## Ti3CN2 (P21/m), -2% biaxial strain in the (001) plane
PBE results
volume: 9 Å^3/atom

## Ta2N (P-3m1)
PBEsol results
volume: 13 Å^3/atom